Simulation summary

[derived from AMSET without the carriers' screening of phonons (r2SCAN's bands fitted to HSE06's, with spin-orbit coupling), and from the phonons' Boltzmann equation (r2SCAN)] Ca2BiScO6 (No. 14): peak n-type ZT at 900 K with the lattice thermal conductivity scaled from 300 K = 0.188
[derived from AMSET without the carriers' screening of phonons (r2SCAN's bands fitted to HSE06's, with spin-orbit coupling), and from the phonons' Boltzmann equation (r2SCAN+rVV10)] Mg2SeS (No. 166), temperature: 900, bands: hse06, carriers: electrons, doping: 19: peak n-type ZT at 900 K with the lattice thermal conductivity scaled from 300 K = 0.337
[derived from AMSET without the carriers' screening of phonons (r2SCAN's bands fitted to HSE06's, with spin-orbit coupling), and from the phonons' Boltzmann equation (r2SCAN)] LiBO2 (I-42d): peak n-type ZT at 900 K with the lattice thermal conductivity scaled from 300 K = 0.0185
[derived from AMSET without the carriers' screening of phonons (r2SCAN's bands fitted to HSE06's, with spin-orbit coupling), and from the phonons' Boltzmann equation (r2SCAN)] CaV2O6 (No. 60): peak n-type ZT at 900 K with the lattice thermal conductivity scaled from 300 K = 0.0869
[derived from AMSET without the carriers' screening of phonons (r2SCAN's bands fitted to HSE06's, with spin-orbit coupling), and from the phonons' Boltzmann equation (r2SCAN)] CaGa4O7 (No. 15): peak n-type ZT at 900 K with the lattice thermal conductivity scaled from 300 K = 0.0671
[derived from AMSET without the carriers' screening of phonons (r2SCAN's bands fitted to HSE06's, with spin-orbit coupling), and from the phonons' Boltzmann equation (r2SCAN+rVV10)] Ba3ZnO4 (No. 167): peak n-type ZT at 900 K with the lattice thermal conductivity scaled from 300 K = 0.273
[derived from AMSET without the carriers' screening of phonons (r2SCAN's bands fitted to HSE06's, with spin-orbit coupling), and from the phonons' Boltzmann equation (r2SCAN)] Zn5SeS4 (No. 82), temperature: 900, bands: hse06, carriers: electrons, doping: 19: peak n-type ZT at 900 K with the lattice thermal conductivity scaled from 300 K = 0.065
[derived from AMSET without the carriers' screening of phonons (r2SCAN's bands fitted to HSE06's, with spin-orbit coupling), and from the phonons' Boltzmann equation (r2SCAN+rVV10)] Ga4Se3S (No. 186): peak n-type ZT at 900 K with the lattice thermal conductivity scaled from 300 K = 0.41